Simulation summary

an N vacancy near the interface of SiO2 deposited on the polar faces of GaN (interface 1 (SiO2 on Ga-polar GaN(0001)), 1.3 Å into the GaN) was studied in HISS (remark: one site in one model; one charge is only metastable; the defect moves or rebonds away from this site; includes a wider rearrangement of the stack; the same calculation in HSE06 missed its lab check), where its thermodynamic charge-state transition energy (-1/-2) from the valence band top of GaN equals 4.95 eV and its thermodynamic charge-state transition energy (-1/-3) from the valence band top of GaN equals 4.78 eV.
Within DFT (PBEsol), Al-for-Ni substitution at the Σ7 [-111] (321) symmetrical tilt GB of NiAl (CsCl prototype) (solute coverage of 1.09 nm⁻²) (remark: not checked against measurements) is found to have a most-stable-site segregation energy, bulk NiAl same-site reference, negative when bound of -0.94 eV.
Within r2SCAN meta-GGA, SiC (F-43m) (in tension along [111], other stresses relaxed) is found to have a smallest silicon–carbon separation at maximum stress between atoms that were neighbours at zero strain of 1.89 Å and a longest Si-C distance at maximum stress among pairs that are neighbours in the undeformed lattice of 2.22 Å.
Within LAK on r2SCAN geometries, an O atom (bonded to 1 In, 1 Ga and 1 Zn; 3.54 Å from the defect) at interstitial H (charge -1; as a hydroxyl; nearest metals Ga at 2.3 Å, In at 2.6 Å, Zn at 3.0 Å, Ga at 3.1 Å and In at 3.1 Å) in low-density non-crystalline InGaZnO4 (mass density 4.75 g/cm³) (remark: such values missed their lab check; a learned potential made the glass; metals trap two of the electrons, and in HSE06 such forms are almost never as stable as charge +1) is found to have a NQCC C_Q for ¹⁷O of 4.44 MHz.
V_O near the a-HfO2/a-InGaZn4O7 interface (0.2 Å into the amorphous HfO2 from interface 1, total charge 0, reaction: the O vacancy + H2 → 2 H on its cations) was studied in r2SCAN meta-GGA (remark: one path at one site in one model; more than one step, with one saddle converged; not checked against measurements), where its barrier for the forward reaction equals 0.39 eV and its reverse energy barrier equals 1.93 eV.
polar orthorhombic (Pca21) Hf0.5Zr0.5O2 with La on 6.25% of the cation sites, Ti on 3.12% of the cation sites and compensating vacancies on 1.56% of the O sites (stress-free, one quasi-random Zr15Hf14La2TiO63 cell) was studied in DFT-LDA (remark: not checked against measurements), where its average high-frequency dielectric constant ε_∞ equals 5.37.
calcium disilicide (#166) (Si excess of 0.2 at.%) was studied in PBEsol + dilute-defect thermodynamics (remark: the same calculation in r2SCAN missed its lab check on diffusion in compounds; a lower path may exist; may not be converged with the cell's size), where its effective activation energy for diffusion along c via the Ca antisite-vacancy pair at 300 °C (formation + migration) equals 8.93 eV.
Within r2SCAN on HSE06 geometries, oxygen-site nitrogen neighboring silicon-site germanium in α-quartz silicon(IV) oxide (#154) (spin-1 center in the +1 charge state, symmetry close to C1) is found to have an integrated spin density summed over all Ge sites of -0.01 electrons, an integrated spin density summed over all N sites of 1.75 electrons, an integrated spin density summed over all O sites of 0.27 electrons and an integrated spin density summed over all Si sites of -0.01 electrons.
Within rev-vdW-DF2, the C49-TiSi2(021) slab (bulk axes a < c < b) with a layer of F adatoms on its Si-terminated surface (surface cell area 1.36 nm²) (remark: the surface itself rearranges; may be far too high, as forms that rebuild the surface were set aside) is found to have a work function at an adsorbate density of 13.3 nm⁻² of 5.95 eV, a mean Bader partial charge summed over each adsorbate, at 13.3 adsorbates per square nanometer of -0.84 e, a work function at an adsorbate density of 18.4 nm⁻² of 6.48 eV and a mean Bader partial charge summed over each adsorbate, at 18.4 adsorbates per square nanometer of -0.84 e.
the gas-phase reaction AsF3 + NH3 → AsF2(NH2) + HF was studied in CCSD(T)//PBE0-D3(BJ) (remark: not checked against measurements), where its ΔrH(298 K) equals 37.7 kJ/mol.
Within transition-state theory on r2SCAN+rVV10, the reaction MoF5* + H2 → MoHF4* + HF on AlN(0001) with 0.75 ML NH2 and 0.25 ML NH3 on the surface Al atoms, after the reaction N-H* + MoF6 → N-MoF5* + HF (1.00 nm² slab cell, gas phase at 10 Pa) (remark: not checked against measurements; a lower path may exist; the adsorbed by-product has given its proton to another atom; the polar slab has an unscreened field; the precursor's own reaction is doubtful; the reference surface relaxed to a lower form) is found to have a log10 of the net turnover frequency in s⁻¹ at 150 °C, neglecting competing reactions of -12.7, a log10 of the net turnover frequency in s⁻¹ at 250 °C, neglecting competing reactions of -10.0, a log10 of the net turnover frequency in s⁻¹ at 350 °C, neglecting competing reactions of -8.1 and a log10 of the net turnover frequency in s⁻¹ at 450 °C, neglecting competing reactions of -6.8.
Within ωB97M-V/SMD//B3LYP-D4, the aqueous cleavage of the Si-O bond of Si(CH2Cl)(OH)2-OSiH3 (a cluster model of a low-k film or a silane's monolayer) by water (associative route in pure H₂O, 3 explicit waters in addition to the reactants) (remark: this method missed its lab check) is found to have a gas-phase electronic term ΔE‡_gas of the Gibbs energy of activation at 25 °C of 9.1 kJ/mol, a continuum solvation contribution to the Gibbs energy of activation at 25 °C of 15.2 kJ/mol, a ΔZPVE term in ΔG‡ (25 °C) of 15.3 kJ/mol, a thermal enthalpy correction to ΔG‡ (excluding ZPE) at 25 °C of -6.2 kJ/mol and an entropic barrier −TΔS‡ at 25 °C of 58.7 kJ/mol.
gallium mononitride (#186) (hexagonal wurtzite, shear plane (11-22), shear direction [11-2-3], cell otherwise free to deform) was studied in r2SCAN meta-GGA, where its lowest phonon frequency at 21% shear strain (small-supercell wavevectors, translational modes excluded, negative if imaginary) equals 3.35 THz.
Within TASK on r2SCAN geometries, germanium (space group Fd-3m) with a substitutional thallium concentration of 1.4×10²¹ atoms/cm³ (3.12 at.%) (non-SOC calculation, ordered array of neutral impurities, host at its undoped r2SCAN lattice constants, conduction band edge defined at L) (remark: not checked against measurements) is found to have a number of free holes per dopant atom of 1.
Within rev-vdW-DF2, OH adsorbed on Co(0001) (remark: this method missed its lab check) is found to have an E_form using H2O gas and H2 gas as references of -0.57 eV.
a lone Ni ad-atom on Ru(0001) was studied in RPBE (remark: the same calculation in r2SCAN+rVV10 missed its lab check on metal adatoms), where its adsorption energy referenced to the isolated gas-phase atom (negative if bound) equals -3.601 eV.
Within RPBE//rev-vdW-DF2, the surface reaction SiH2N(CH3)2(a) → N(CH3)2(a) + SiH2(a) on (Sc,Si)-terminated ScSi(010) in the c < a < b axis convention (remark: the program warned about an electronic state; no saddle, as the path falls straight to the products) is found to have an energy of the highest point on the proposed path relative to the adsorbed reactant of 0.34 eV.
an isolated neutral Be–Zn atom pair (state: lowest found, energy reference: free atoms) was studied in scalar-relativistic r2SCAN (remark: not checked against measurements), where its E_int at R = 1.4 Å equals 5.768 eV, its E_int at R = 1.5 Å equals 4.015 eV, its E_int at R = 1.6 Å equals 2.794 eV, its E_int at R = 1.8 Å equals 1.395 eV, its E_int at R = 2 Å equals 0.489 eV and its E_int at R = 2.2 Å equals 0.069 eV.
Within r2SCAN+rVV10, the reaction HfCl4 → HfCl3* + Cl* at a full inhibitor layer of diethyl sulfide (bound by Et2S → C2H5S* + C2H5*; 2.7 per nm²) on bare W(110) surface (1.48 nm² supercell) (remark: not checked against measurements; the top may be a constrained point on the way into the layer) is found to have a saddle-point energy relative to the isolated reactants of 0.13 eV and a ΔE_TS, inhibited minus uninhibited surface, each at its best site of 3.15 eV.
Within r2SCAN+rVV10, a fully strained (unrelaxed in-plane) epitaxial Au layer on V(100) (2 monolayers) (remark: the slab's magnetism may be an artefact) is found to have a workfunction of 5.01 eV, a minimum interatomic distance between the first monolayer and substrate V of 2.72 Å, an atoms-in-molecules (AIM) charge per atom of the first layer of -0.54 e, a magnitude of the Hirshfeld spin moment per top-layer atom of 0.00 μB and a d-band centre of the outermost atomic layer, referenced to the Fermi energy of -3.57 eV.
Within harmonic transition-state theory on rev-vdW-DF2, the decomposition of surface-bound CCHCHCHC to surface-bound CCHCCHC and hydrogen adatom on Ni(111) (remark: this method missed its lab check on barriers) is found to have a log10 of the forward rate constant in s⁻¹ at 200 °C of 1.4, a log10 of the forward rate constant in s⁻¹ at 300 °C of 3.4, a log10 of the forward rate constant in s⁻¹ at 400 °C of 4.8 and a log10(k_rev/s⁻¹) at 300 °C, per site at unit coverages of 8.4.
Within HISS, gallium-site chromium in monoclinic gallia (Ga site with 4 O ligands, mean bond length 1.84 Å, net spin moment 1 μB when the charge is +2 and 2 μB when it is +1, metastable geometry at charge +1) (remark: the host also self-traps holes; such barriers missed their lab check, and real ones can be far lower) is found to have a classical hole-capture energy barrier from the crossing of the configuration-coordinate curves, initial charge +1 of 0.00 eV and a Marcus activation energy for hole capture by the defect in charge state +1 of 0.00 eV.
MoO2Cl2 adsorbed on a full inhibitor layer of butyl(dimethylamino)dimethylsilane (bound by SiMe2(nBu)(NMe2) + H* → SiC6H15* + C2H7N; 2.7 per nm²), less one molecule per cell, on amorphous Al2O3 with 7.2 OH per nm² (1.11 nm² cell) was studied in transition-state theory on HSE06-D3(BJ)//r2SCAN+rVV10 (remark: not checked against measurements; one patch of a glass that a learned potential made; the reference layer relaxed to a lower form; the slab has a lower form; with estimated vibrations), where its Arrhenius E_des for intact molecular desorption at 400 °C equals 1.14 eV, its 250 °C rate constant for desorption as the intact molecule, as log10(k/s⁻¹) equals 7.3, its 400 °C rate constant for desorption as the intact molecule, as log10(k/s⁻¹) equals 9.8 and its 550 °C rate constant for desorption as the intact molecule, as log10(k/s⁻¹) equals 11.3.
Within PBEsol on r2SCAN+rVV10 geometries, a free-standing (101) film of 8 cation layers cut from polar orthorhombic (Pca21) ZrO2 (polar axis c, with 1 NH3 taken up on each face per 37 Å² cell) (remark: not checked against measurements; includes the effect of the field from its faces' net charge; it may have no barrier to the lower form; only metastable) is found to have a slab energy in excess of the bulk crystal and free NH3 at 0 K, divided by the total area of both surfaces of 1.195 J/m^2, a relative energy ΔE taking the bulk m-phase (P21/c) and isolated NH3 at 0 K as zero of 398.1 meV per cation and a total-energy change on adsorption per NH3 added to the pristine slab (negative if stabilizing) of -1.362 eV.